Formula; Case; Functional; Remark; Result
In-Ga-O in the amorphous phase (In:Ga at. ratio 1:5); "Ga atom (bonded to 4 O; 3.37 Å from the defect) at an O vacancy (charge +2; the missing O was bonded to 3 Ga; nearest metals Ga at 2.2 Å, Ga at 2.3 Å, Ga at 2.3 Å, Ga at 3.4 Å and In at 3.4 Å)"; DFT (r2SCAN); "such values missed their lab check; a learned potential made the glass"; "⁷¹Ga C_Q -11.4 MHz; EFG tensor asymmetry 0.14"
Ga-Zn-O in the amorphous phase (Ga:Zn at. ratio 2:1); Ga atom (bonded to 4 O at 1.81 to 1.87 Å) (the highest in coupling of 3 such), pristine, quenched model 3; r²SCAN with semicore states; "such values missed their lab check; a learned potential made the glass"; ⁷¹Ga C_Q 22.8 MHz
amorphous form of Ga2O3; Ga atom (bonded to 5 O at 1.89 to 1.99 Å), pristine, quenched model 7; LAK on r²SCAN geometries; "such values missed their lab check; a learned potential made the glass"; ⁷¹Ga C_Q 20.0 MHz